{"formula": "face-centered cubic Nb", "xc": "SCAN", "density of states N(E) averaged over approximately EF ± 0.2 eV [states/eV per atom]": 1.414, "average vF [10⁵ m/s]": 5.239}
{"formula": "NiAgAsCl", "sg": "R3m", "xc": "PW91", "density of states N(E) averaged over approximately EF ± 0.2 eV [states/eV per atom]": 0.663, "average vF [10⁵ m/s]": 2.792}
{"formula": "NiAs-type MoN", "sg": "P63/mmc", "xc": "GGA-PBE", "density of states N(E) averaged over approximately EF ± 0.2 eV [states/eV per atom]": 0.834}
{"formula": "Zr3CN", "sg": "R-3", "case": "-3% biaxial strain parallel to (0001), zero out-of-plane strain", "xc": "DFT-LDA", "density of states N(E) averaged over approximately EF ± 0.2 eV [states/eV per atom]": 0.679}